Simulation summary

MgN₂V(101̄) in P2/c, MgN2V-terminated, with MgN2V beneath, from the bulk band edges by r2SCAN => conduction band minimum below the vacuum level 3.19 eV
CaZn3(CO3)4 in R32, (10-11) surface, ending in O over O and C, from the bulk band edges by r2SCAN => conduction band minimum below the vacuum level 2.07 eV
In₂Sb₄SnZn(101) in I4̄2m, terminated by a half-occupied layer of Zn, with Sb beneath, from the bulk band edges by HSE06 => conduction band minimum below the vacuum level 4.29 eV
C6H18MnN4Se3Sn in P-1, (001) surface, ending in H over 2 H, from the bulk band edges by r2SCAN+rVV10 => conduction band minimum below the vacuum level 2.24 eV
BaZrO3 in Imma, (101) surface, ending in ZrO2 over BaO, from the bulk band edges by HSE06 => conduction band minimum below the vacuum level 1.59 eV
LiN3 in C2/m, (31-1) surface, ending in N over LiN, from the bulk band edges by r2SCAN => conduction band minimum below the vacuum level 1.97 eV
2H-CuInO₂(101̄0) in P6₃/mmc, CuO₂-terminated, with 2 In beneath, from the bulk band edges by r2SCAN => conduction band minimum below the vacuum level 4.50 eV
brookite O₂Ti(010), O-terminated, with Ti beneath, from the bulk band edges by HSE06 => conduction band minimum below the vacuum level 4.88 eV [observed: O2Ti (phase not stated): electron affinity = 4.2 eV (approximate, solar cell photoanode)]
Ba₄Hf₃O₁₀(001) in I4/mmm, O-terminated, with Ba beneath, from the bulk band edges by r2SCAN => conduction band minimum below the vacuum level -0.18 eV
cubic F₆Rb₂Ti(110) in Fm3̄m, terminated by 2 F, with Rb₂TiF₂ beneath, from the bulk band edges by r2SCAN => conduction band minimum below the vacuum level 3.56 eV
Ba₃Sb₄(130) in Fdd2, terminated by a half-occupied layer of Sb, with a half-occupied layer of Sb, 2.5 Ba (out of 3 Ba) and Sb beneath, from the bulk band edges by r2SCAN+rVV10 => conduction band minimum below the vacuum level 2.85 eV
O₄TiV₂(100) in Fd3̄m, terminated by a half-occupied layer of V₂O₄, with Ti beneath, from the bulk band edges by HSE06 => conduction band minimum below the vacuum level 2.92 eV